Calculated properties

| formula | system | method | remark | ¹⁷O quadrupolar coupling constant C_Q [MHz] |
|---|---|---|---|---|
| amorphous InGaZnO4 (cooled at 270 K/ps) | O atom (bonded to 1 In, 1 Ga and 2 Zn; 3.81 Å from the defect) at interstitial H (charge -1; as a hydroxyl; nearest metals Zn at 2.6 Å, Zn at 2.7 Å, Zn at 2.8 Å, In at 2.9 Å and In at 3.3 Å) | LAK on r2SCAN geometries | such values missed their lab check; a learned potential made the glass; metals trap two of the electrons, and in HSE06 such forms are almost never as stable as charge +1; includes a lasting rearrangement of the glass | -2.69 |